r²SCAN gives V_O + F near the interface of a-SiO2 on a-InGaZnO4 (model 2) (1.2 Å into the amorphous InGaZnO4 from interface 1) (remark: one site in one model; shallow levels aren't counted) a stable charge q between the valence and conduction band edges of a-InGaZnO4 of 1 e.